Within r²SCAN, a Zn atom (bonded to 4 O; 3.91 Å from the defect) at interstitial H (charge -1; as a hydroxyl; nearest metals Ga at 2.4 Å, Ga at 2.5 Å, Zn at 2.8 Å, Ga at 2.9 Å and Ga at 3.1 Å) in amorphous InGaZnO$_4$ (a-InGaZnO$_4$) (remark: such values missed their lab check; a learned potential made the glass; metals trap two of the electrons, and in HSE06 such forms are almost never as stable as charge +1) is found to have a ⁶⁷Zn NMR quadrupolar coupling parameter C_Q of 23.0 MHz and a quadrupolar asymmetry parameter η$_Q$ of 0.72.